## MgZnO2 (space group P3m1), +2% biaxial strain in the (0001) plane, other dimensions held
rigid-ion Morse (force field) results
energy relative to the unstrained cell: 8.835 meV/atom
mean in-plane stress, positive in tension: 5.705 GPa

## K2YO6I (space group Fm-3m), +3% biaxial strain in the (001) plane
PBEsol results
energy relative to the unstrained cell: 20.27 meV/atom
mean in-plane stress, positive in tension: 7.438 GPa

## BaAgS2 (space group P4/mmm)
HSEsol results
theoretical band gap: 0.00 eV

## HfAgCu (space group P4/nmm)
TPSS results
density of states within about 0.2 eV of the Fermi level: 0.527 states/eV per atom